First-principles data

Q: What does PBE0@PBE give for a sheet of InS (P-6m2) (4 layers)?
A: The ionization potential is 6.6 eV.

Task: estimate the PBE result for MgO(100) surface (P4$_{2}$/mnm) (5.6 Å film).
Answer: ionization potential 5.7 eV
In experiments on MgO (rock-salt, Fm-3m), the ionisation energy is 6.7 eV ((100) face).

Task: estimate the PBEsol+D3(BJ) result for hexagonal InN(10$\bar{1}$0) surface (15.3 Å film).
Answer: ionization potential 5.2 eV

Q: What does HSE06 give for α-ThSiO$_{4}$(110) surface (12.6 Å film)?
A: The ionization potential is 8.1 eV.

Task: estimate the vdW-DF-C09 result for Si(001) surface (C2/m) (17.3 Å film, hydrogen-capped).
Answer: ionization potential 4.9 eV

Task: estimate the PBE result for the (11-20) surface of CaAl2PbSi (P3m1) (6.5 Å film).
Answer: ionization potential 3.9 eV

Task: estimate the PBE+rVV10L result for a 2D sheet of epsilon-GaTe (3 layers).
Answer: ionization potential 4.7 eV
Experiment gives GaTe (C2/m) an ionisation energy of 4.95 eV.

Task: estimate the rVV10 result for a 2D sheet of Bi$_{3}$Sb$_{3}$Se$_{4}$Te$_{5}$ (Cm) (1 layer) (remark: doubtful).
Answer: ionization potential 5.2 eV

Task: estimate the r2SCAN+D3(BJ) result for a 2D sheet of 2H-SnS$_{2}$ (P$\bar{3}$m1) (1 layer).
Answer: ionization potential 7.1 eV
When SnS2 (P-3m1) is measured, the ionisation energy is 6.44 eV (single crystal, 300 K, slight surface contamination, possible band bending, XPS).

Q: What does r2SCAN+rVV10 give for a 2D sheet of SnPb$_{3}$O$_{4}$ (I4mm) (3 layers) (remark: doubtful)?
A: The ionization potential is 3.0 eV.

Task: estimate the r2SCAN+rVV10 result for a sheet of GeSb2Te4 (R3m) (1 layer) (remark: doubtful).
Answer: ionization potential 4.7 eV

Q: What does PBE+D3(BJ) give for a 2D sheet of ordered W$_{0.5}$Mo$_{0.5}$S$_{1.5}$Te$_{0.5}$ (Pmn2$_{1}$) (2 layers) (remark: doubtful)?
A: The ionization potential is 5.8 eV.

Task: estimate the SCAN result for a (001) film of YN (about 15 Å thick, with La for the outermost Y).
Answer: ionization potential 2.0 eV

Q: What does r2SCAN give for the (11-20) surface of BaSb2O6 (P-31m) (5.4 Å film)?
A: The ionization potential is 6.5 eV.

Q: What does LDA give for ordered BeCd$_{0.5}$Zn$_{0.5}$Te$_{1.5}$Se$_{0.5}$(010) surface (Cm) (8.2 Å film)?
A: The ionization potential is 5.7 eV.

Task: estimate the WC result for beta-Y$_{2}$Si$_{2}$O$_{7}$(110) surface (16.1 Å film).
Answer: ionization potential 6.4 eV